First-principles data

Calculations on the (221) YNi4As2 surface in P42/mnm, no. 136 (spin polarization neglected) with DFT-r2SCAN yield a specific surface energy of 1.43 J m-2. With DFT-HSE06, we obtain for Cs2Na(CO3)F in C2, no. 5 a calculated band-gap energy of 5.48 eV.